According to r2SCAN+rVV10, HgTe4 [P3121] has a surface energy weighted by Wulff facet area fractions of 0.31 J/m2, a percentage of total facet area from the dominant form in the equilibrium morphology of 48 %, a flatness of the equilibrium crystal shape of 1, an equilibrium crystal shape (ECS) elongation of 1.83, a sphericity (Wulff construction) of 0.87 and a formation energy ΔEf for a 5 nm crystallite of 0.032 eV atom⁻¹.